Y₂Sc₂CSb₂ in I4/mmm, No. 139 by BEEF-vdW → density of states within about 0.4 eV of the Fermi level 0.721 states/eV per atom
Hf5AlSn2 in C2/c, neutral Sn-on-Al antisite, 32-atom cell by r2SCAN+SOC → density of states within about 0.4 eV of the Fermi level 0.731 states/eV per atom
CaBi in P4/mmm, No. 123 by DFT-LDA → density of states within about 0.4 eV of the Fermi level 0.399 states/eV per atom
alpha-MoB₂ in P6/mmm, No. 191, neutral point defect V_Mo, 24-atom simulation cell by DFT (PBEsol) (remark: doubtful: the average over energy may be far from the value at the Fermi level itself, and can even change the other way) → density of states within about 0.4 eV of the Fermi level 0.443 states/eV per atom